Computed values

Al₂Co₃Mn [#123] by DFT (r2SCAN) => percent expansion of the a axis for 1% volume expansion 0.33, Δc/c0 in percent at a ΔV/V0 of 1% 0.33
Bi₂Pd₂Sr [#129] by r2SCAN+rVV10 => percent expansion of the a axis for 1% volume expansion 0.40, Δc/c0 in percent at a ΔV/V0 of 1% 0.20
Fe₂CaP₂ [#139] by DFT (r2SCAN) (remark: In frozen waves, with the same functional and other k-points, the mode nearest to the one at 183 cm⁻¹ lies at 165, so that frequency is doubtful) => percent expansion of the a axis for 1% volume expansion 0.10, Δc/c0 in percent at a ΔV/V0 of 1% 0.80
ordered Sr₀.₅Ca₀.₅CO₃ [#26] by DFT (r2SCAN) => percent expansion of the a axis for 1% volume expansion 0.31, axial strain εb (%) at a volume strain of 1% 0.31, Δc/c0 in percent at a ΔV/V0 of 1% 0.38
Al₃Pt₂ [#164] by DFT (r2SCAN) => percent expansion of the a axis for 1% volume expansion 0.35, Δc/c0 in percent at a ΔV/V0 of 1% 0.31
Zn₂SrO₃ [#71] by DFT (r2SCAN) => percent expansion of the a axis for 1% volume expansion 0.45, axial strain εb (%) at a volume strain of 1% 0.32, Δc/c0 in percent at a ΔV/V0 of 1% 0.22
BiLa₃O₆ [#148] by DFT (r2SCAN) => percent expansion of the a axis for 1% volume expansion 0.30, Δc/c0 in percent at a ΔV/V0 of 1% 0.41
Ta₂MnZn₂O₈ [#15] by r2SCAN+U => percent expansion of the a axis for 1% volume expansion 0.49, axial strain εb (%) at a volume strain of 1% 0.18, Δc/c0 in percent at a ΔV/V0 of 1% 0.33
Ga₃Pb₃Ge₂SbO₁₄ [#150] by DFT (r2SCAN) => percent expansion of the a axis for 1% volume expansion 0.38, Δc/c0 in percent at a ΔV/V0 of 1% 0.24
telluronevskite (Bi3TeSe2) [P-3m1] by r2SCAN+rVV10 => percent expansion of the a axis for 1% volume expansion 0.12, Δc/c0 in percent at a ΔV/V0 of 1% 0.75
V5Si3 [P63/mcm] by DFT (r2SCAN) => percent expansion of the a axis for 1% volume expansion 0.32, Δc/c0 in percent at a ΔV/V0 of 1% 0.37
Cu5Ge [Cmmm] by DFT (r2SCAN) => percent expansion of the a axis for 1% volume expansion 0.37, axial strain εb (%) at a volume strain of 1% 0.26, Δc/c0 in percent at a ΔV/V0 of 1% 0.37
Ba₃SiO₅ (tribarium silicate) [#140] by DFT (r2SCAN) => percent expansion of the a axis for 1% volume expansion 0.40, Δc/c0 in percent at a ΔV/V0 of 1% 0.19
Ta₅As₄ [#87] by DFT (r2SCAN) => percent expansion of the a axis for 1% volume expansion 0.32, Δc/c0 in percent at a ΔV/V0 of 1% 0.36
NiCO3 [R-3c] by r2SCAN+U => percent expansion of the a axis for 1% volume expansion 0.22, Δc/c0 in percent at a ΔV/V0 of 1% 0.57
WInO₄ [#65] by r2SCAN+U => percent expansion of the a axis for 1% volume expansion 0.33, axial strain εb (%) at a volume strain of 1% 0.49, Δc/c0 in percent at a ΔV/V0 of 1% 0.18